First-principles data

amorphous phase of InGaZnO4 (3 K/ps quench), Ga atom (bonded to 4 O; 3.70 Å from the defect) at an O vacancy (charge +2; the missing O was bonded to 1 In, 1 Ga and 1 Zn; nearest metals In at 2.1 Å, Ga at 2.4 Å, Zn at 2.7 Å, Ga at 3.6 Å and Ga at 3.7 Å) by LAK on r2SCAN geometries (remark: such values missed their lab check; a learned potential made the glass; includes a lasting rearrangement of the glass) -> quadrupole coupling C_Q of ⁷¹Ga 12.7 MHz
amorphous oxide with a metal composition of In:Ga:Zn = 1:4:1, Ga atom (bonded to 4 O; 2.81 Å from the defect) at an O vacancy holding two H (charge +2; as one H on metal and a hydroxyl; the missing O was bonded to 3 Ga; nearest metals Ga at 1.5 Å, Zn at 2.9 Å, Ga at 3.0 Å, Ga at 3.0 Å and Ga at 3.0 Å) by HSE06 on r2SCAN geometries (remark: such values missed their lab check; a learned potential made the glass; includes a lasting rearrangement of the glass) -> quadrupole coupling C_Q of ⁷¹Ga 17.6 MHz
amorphous In-Ga oxide (In:Ga = 1:5), Ga atom (bonded to 5 O; 3.16 Å from the defect) at interstitial H (charge -1; as H on metal; nearest metals Ga at 1.9 Å, In at 1.9 Å, Ga at 3.0 Å, Ga at 3.2 Å and Ga at 3.5 Å) by HSE06 on r2SCAN geometries (remark: such values missed their lab check; a learned potential made the glass; usually not the lowest form at this charge) -> quadrupole coupling C_Q of ⁷¹Ga 15.5 MHz
amorphous Ga-Zn oxide (Ga:Zn = 2:1), Ga atom (bonded to 4 O; 3.79 Å from the defect) at an O vacancy (charge 0; the missing O was bonded to 2 Ga and 1 Zn; nearest metals Ga at 1.7 Å, Zn at 1.7 Å, Ga at 2.4 Å, Ga at 3.2 Å and Ga at 3.5 Å) by LAK on r2SCAN geometries (remark: such values missed their lab check; a learned potential made the glass) -> quadrupole coupling C_Q of ⁷¹Ga -11.1 MHz
amorphous Ga-Zn oxide (Ga:Zn = 5:1), Ga atom (bonded to 5 O at 1.86 to 2.04 Å), defect-free, quenched sample 3 by HSE06 on r2SCAN geometries (remark: such values missed their lab check; a learned potential made the glass) -> quadrupole coupling C_Q of ⁷¹Ga 19.0 MHz
Ga2O3 (amorphous), Ga atom (neighbours O at 1.84, 1.89, 1.91, 1.94 and 2.12 Å; nearest metal Ga at 2.84 Å; 1.95 Å from the defect) at an O vacancy (charge +2; the missing O was bonded to 3 Ga; nearest metals Ga at 1.9 Å, Ga at 1.9 Å, Ga at 2.0 Å, Ga at 3.1 Å and Ga at 3.2 Å) by DFT (r2SCAN) (remark: such values missed their lab check; a learned potential made the glass) -> quadrupole coupling C_Q of ⁷¹Ga -16.4 MHz, field-gradient asymmetry η 0.80
amorphous oxide with a metal composition of In:Ga:Zn = 2:3:1, Ga atom (bonded to 5 O; 3.76 Å from the defect) at an O vacancy (charge +2; the missing O was bonded to 1 In and 2 Ga; nearest metals Ga at 1.9 Å, Ga at 2.3 Å, In at 2.5 Å, In at 3.0 Å and Ga at 3.2 Å) by DFT (r2SCAN) (remark: such values missed their lab check; a learned potential made the glass) -> quadrupole coupling C_Q of ⁷¹Ga 9.3 MHz, field-gradient asymmetry η 0.72
amorphous In-Ga-O with In:Ga = 1:2, Ga atom (neighbours O at 1.88, 1.89, 1.93 and 2.16 Å; H at 1.61 Å; nearest metal In at 2.99 Å; 1.61 Å from the defect) at an O vacancy holding two H (charge 0; as two H on metals; the missing O was bonded to 3 Ga; nearest metals Ga at 1.9 Å, Ga at 2.3 Å, Ga at 2.7 Å, Ga at 3.0 Å and Ga at 3.3 Å) by DFT (r2SCAN) (remark: such values missed their lab check; a learned potential made the glass; includes a lasting rearrangement of the glass) -> quadrupole coupling C_Q of ⁷¹Ga -18.5 MHz, field-gradient asymmetry η 0.55
amorphous Ga-Zn-O with Ga:Zn = 1:2, Ga atom (neighbours O at 1.82, 1.88 and 1.89 Å; H at 1.57 Å; nearest metal Zn at 3.15 Å; 1.57 Å from the defect) at interstitial H (charge -1; as H on metal; nearest metals Ga at 1.6 Å, Zn at 2.9 Å, Zn at 3.1 Å, Ga at 3.2 Å and Zn at 3.4 Å) by LAK on r2SCAN geometries (remark: such values missed their lab check; a learned potential made the glass; usually not the lowest form at this charge) -> quadrupole coupling C_Q of ⁷¹Ga -21.1 MHz, field-gradient asymmetry η 0.43
amorphous Ga-Zn-O with Ga:Zn = 1:1, Ga atom (bonded to 5 O; 2.30 Å from the defect) at interstitial H (charge +1; as a hydroxyl; nearest metals Zn at 2.3 Å, Ga at 2.3 Å, Zn at 2.4 Å, Ga at 2.6 Å and Ga at 2.6 Å) by DFT (r2SCAN) (remark: such values missed their lab check; a learned potential made the glass) -> quadrupole coupling C_Q of ⁷¹Ga 12.3 MHz, field-gradient asymmetry η 0.04